DFT results

According to r²SCAN+rVV10, Ag single atom + V_Se(top) in free-standing 1T-HfSe₂ monolayer (landing site when arriving from above) (remark: the spin state depends on the k-mesh) has a local magnetic moment on the Ag atom from Hirshfeld partitioning of 0.01 Bohr magnetons and a total magnetic moment of 1 Bohr magnetons.